| formula | space group | case | method | calculated min. direct gap [eV] |
|---|---|---|---|---|
| rhombohedral H3 Li1 Mg1 | R3c | (11-20) facet, 5.0 Å film | HSE06 | 4.146 |